{"formula": "NbVFe", "sg": "Imma", "case": "-2.4% biaxial strain in the (010) plane", "xc": "BLYP", "DOS near EF (about ±0.2 eV) [states/eV per atom]": 1.211}
{"formula": "SrZn2As2", "sg": "I4/mmm", "xc": "PBEsol+D3", "DOS near EF (about ±0.2 eV) [states/eV per atom]": 0.021}
{"formula": "Mg4RhCu", "sg": "I422", "case": "+6.75% shear strain between [110] and [001]", "xc": "r²SCAN", "DOS near EF (about ±0.2 eV) [states/eV per atom]": 0.252, "strain energy [meV/atom]": 9.602, "shear stress τ [GPa]": 2.527}
{"formula": "Sn5Pb3Si2", "sg": "Cm", "xc": "TASK", "DOS near EF (about ±0.2 eV) [states/eV per atom]": 0.069}
{"formula": "Cs2ZnF5", "sg": "P4/mmm", "case": "-1% (001) biaxial strain", "xc": "MS-PBEl", "remark": "doubtful: the average over energy may be far from the value at the Fermi level itself, and can even change the other way", "DOS near EF (about ±0.2 eV) [states/eV per atom]": 0.882}
{"formula": "VWSe3Te", "sg": "P3m1", "xc": "LDA", "DOS near EF (about ±0.2 eV) [states/eV per atom]": 0.447, "spin polarization near EF [%]": 0.74, "largest local spin magnetic moment μ_spin [μB]": 0.586}
{"formula": "W3MoC2Si2", "sg": "P3m1", "xc": "r²SCAN", "DOS near EF (about ±0.2 eV) [states/eV per atom]": 0.506}
{"formula": "epsilon-Ti2N", "sg": "P4_2/mnm", "xc": "r²SCAN+SOC", "DOS near EF (about ±0.2 eV) [states/eV per atom]": 0.453}
{"formula": "VCo2Zn", "sg": "P4/mmm", "case": "strained +1.5% in shear between [110] and [001]", "xc": "OFR2", "DOS near EF (about ±0.2 eV) [states/eV per atom]": 1.078, "average electron speed at the Fermi level [10⁵ m/s]": 1.773, "strain energy [meV/atom]": 0.735, "shear stress τ [GPa]": 1.395}
{"formula": "NbPt3", "sg": "P4/mmm", "case": "on the lattice of MoPt3", "xc": "BEEF-vdW", "DOS near EF (about ±0.2 eV) [states/eV per atom]": 0.788, "average electron speed at the Fermi level [10⁵ m/s]": 5.696}
{"formula": "NbWRuC3", "sg": "Amm2", "xc": "LAK", "DOS near EF (about ±0.2 eV) [states/eV per atom]": 0.269}
{"formula": "Ta3Sb2", "sg": "R-3m", "xc": "LDA", "DOS near EF (about ±0.2 eV) [states/eV per atom]": 0.614}
{"formula": "rutile NbO2", "xc": "r²SCAN", "DOS near EF (about ±0.2 eV) [states/eV per atom]": 0.455}
{"formula": "PdAu2InSb", "sg": "P3m1", "xc": "GGA-PBEsol", "DOS near EF (about ±0.2 eV) [states/eV per atom]": 0.355}
{"formula": "Li2Zn", "sg": "Cmcm", "xc": "OFR2", "DOS near EF (about ±0.2 eV) [states/eV per atom]": 0.394}
{"formula": "Ti2W3", "sg": "R-3m", "case": "+3% biaxial strain in the (0001) plane, other dimensions held", "xc": "r²SCAN+rVV10", "DOS near EF (about ±0.2 eV) [states/eV per atom]": 1.154}